{"formula": "NbSnTe4", "sg": "C2/m", "xc": "r2SCAN+rVV10", "electronic DOS in a window of about ±0.2 eV centered on the Fermi energy [states/eV per atom]": 0.399}
{"formula": "Hf2Co2Cu", "sg": "P4/mbm", "xc": "DFT (PBEsol)", "electronic DOS in a window of about ±0.2 eV centered on the Fermi energy [states/eV per atom]": 0.990, "GH [GPa]": 43.98, "polycrystalline Young's modulus (Hill) [GPa]": 121.2, "C11 [GPa]": 202.6, "C12 [GPa]": 129.7, "C13 [GPa]": 158.2}
{"formula": "MoNbTa4", "sg": "Amm2", "xc": "DFT (r2SCAN)", "electronic DOS in a window of about ±0.2 eV centered on the Fermi energy [states/eV per atom]": 1.119}
{"formula": "AlNi2V", "sg": "P4/mmm", "xc": "DFT (PBEsol)", "electronic DOS in a window of about ±0.2 eV centered on the Fermi energy [states/eV per atom]": 0.926, "average band velocity magnitude at EF [10⁵ m/s]": 3.216}
{"formula": "Zr2Ir2Al3Ga", "sg": "Cm", "case": "+1% biaxial strain in the (010) plane", "xc": "DFT (r2SCAN)", "electronic DOS in a window of about ±0.2 eV centered on the Fermi energy [states/eV per atom]": 0.420, "elastic strain energy [meV per atom]": 2.214, "half-trace of the in-plane stress tensor (compression negative) [GPa]": 2.033}
{"formula": "Hg5S2SeTe2", "sg": "C2/m", "case": "at the lattice parameters of Sn5S2SeTe2", "xc": "DFT (PBEsol)", "electronic DOS in a window of about ±0.2 eV centered on the Fermi energy [states/eV per atom]": 0.411}
{"formula": "Cu2PdTe6", "sg": "P-31m", "case": "biaxial ε∥ = +1.5%, (0001) plane", "xc": "WC+SOC", "electronic DOS in a window of about ±0.2 eV centered on the Fermi energy [states/eV per atom]": 0.553}
{"formula": "CoHf3SSeTi3", "sg": "P-6", "xc": "r2SCAN+SOC", "electronic DOS in a window of about ±0.2 eV centered on the Fermi energy [states/eV per atom]": 0.552}
{"formula": "AlCoRh", "sg": "P3m1", "xc": "DFT (r2SCAN)", "electronic DOS in a window of about ±0.2 eV centered on the Fermi energy [states/eV per atom]": 0.723, "near-EF spin polarization [%]": -27.80, "largest single-site spin moment (m_max) [μ_B]": 2.191}
{"formula": "cubic perovskite BaNbO3", "sg": "Pm-3m", "case": "biaxial ε∥ = +1%, (111) plane", "xc": "rSCAN", "electronic DOS in a window of about ±0.2 eV centered on the Fermi energy [states/eV per atom]": 0.257}
{"formula": "CSiZr2", "sg": "P6_3/mmc", "xc": "BEEF-vdW", "electronic DOS in a window of about ±0.2 eV centered on the Fermi energy [states/eV per atom]": 0.372}
{"formula": "AgPd5", "sg": "C2/m", "xc": "r2SCAN+D3(BJ)-ATM", "electronic DOS in a window of about ±0.2 eV centered on the Fermi energy [states/eV per atom]": 1.591}
{"formula": "Ti4MnMoNi2", "sg": "P4/mmm", "xc": "r2SCAN+rVV10", "electronic DOS in a window of about ±0.2 eV centered on the Fermi energy [states/eV per atom]": 0.670}
{"formula": "Ca2O3Y", "sg": "P-3m1", "xc": "HISS", "electronic DOS in a window of about ±0.2 eV centered on the Fermi energy [states/eV per atom]": 0.155, "GH [GPa]": 92.28, "polycrystalline Young's modulus (Hill) [GPa]": 226.0, "C11 [GPa]": 255.1, "C12 [GPa]": 73.10, "C13 [GPa]": 80.07}
{"formula": "Ce2Cl2Ge", "sg": "P-3m1", "case": "at 8 GPa", "xc": "rev-vdW-DF2", "electronic DOS in a window of about ±0.2 eV centered on the Fermi energy [states/eV per atom]": 2.508, "near-EF spin polarization [%]": 84.24, "largest single-site spin moment (m_max) [μ_B]": 0.762}
{"formula": "Mn2SiV", "sg": "P4/mmm", "xc": "vdW-DF2", "electronic DOS in a window of about ±0.2 eV centered on the Fermi energy [states/eV per atom]": 0.786, "average band velocity magnitude at EF [10⁵ m/s]": 2.263, "near-EF spin polarization [%]": -68.81, "largest single-site spin moment (m_max) [μ_B]": 0.607, "magnetocrystalline anisotropy per atom (positive favours an easy axis over an easy plane) [meV per atom]": 0.004, "uniaxial magnetocrystalline anisotropy constant Ku (positive for easy axis) [MJ/m³]": 0.060}
{"formula": "FeNi", "sg": "Pm-3m", "measured": "Fe0.5Ni0.5 (alloy, Fm-3m): ordered moment 2.54 μB (single crystal, for Fe, 300 K, disordered, neutron scattering)", "xc": "MS-B86bl", "electronic DOS in a window of about ±0.2 eV centered on the Fermi energy [states/eV per atom]": 1.178, "average band velocity magnitude at EF [10⁵ m/s]": 3.333, "near-EF spin polarization [%]": -73.98, "largest single-site spin moment (m_max) [μ_B]": 2.952}
{"formula": "Co4GeSc5", "sg": "P4/mmm", "case": "at the lattice parameters of Sc5Co4Sn", "xc": "HSE03", "remark": "doubtful: it relaxed to a cell whose proportions differ from the given one's by over 8%", "electronic DOS in a window of about ±0.2 eV centered on the Fermi energy [states/eV per atom]": 0.362}
{"formula": "BIr3Sm", "sg": "Pm-3m", "xc": "DFT (PBEsol)", "electronic DOS in a window of about ±0.2 eV centered on the Fermi energy [states/eV per atom]": 2.025, "near-EF spin polarization [%]": 74.45, "largest single-site spin moment (m_max) [μ_B]": 5.133}
{"formula": "C2GeSi", "sg": "R3m", "case": "-3% biaxial strain in the (0001) plane, other dimensions held", "xc": "r2SCAN+rVV10", "electronic DOS in a window of about ±0.2 eV centered on the Fermi energy [states/eV per atom]": 0.192, "elastic strain energy [meV per atom]": 30.98, "half-trace of the in-plane stress tensor (compression negative) [GPa]": -14.64}
{"formula": "Ag3SnSr4", "sg": "Pmm2", "case": "+3% biaxial strain parallel to (001), zero out-of-plane strain", "xc": "DFT (PBEsol)", "electronic DOS in a window of about ±0.2 eV centered on the Fermi energy [states/eV per atom]": 0.710, "half-trace of the in-plane stress tensor (compression negative) [GPa]": 1.911}
{"formula": "CrB-type vanadium monoboride", "sg": "Cmcm", "case": "-0.75% axial strain in the [100] direction", "xc": "LAK", "electronic DOS in a window of about ±0.2 eV centered on the Fermi energy [states/eV per atom]": 0.282, "average band velocity magnitude at EF [10⁵ m/s]": 4.222}
{"formula": "NpMn2Si2", "sg": "I4/mmm", "xc": "MVS", "remark": "doubtful", "electronic DOS in a window of about ±0.2 eV centered on the Fermi energy [states/eV per atom]": 0.607, "near-EF spin polarization [%]": 1.67, "largest single-site spin moment (m_max) [μ_B]": 3.494}
{"formula": "CFe2LaSi2Y", "sg": "Cm", "case": "-1.2% axial strain in the [010] direction", "xc": "WC", "electronic DOS in a window of about ±0.2 eV centered on the Fermi energy [states/eV per atom]": 0.442}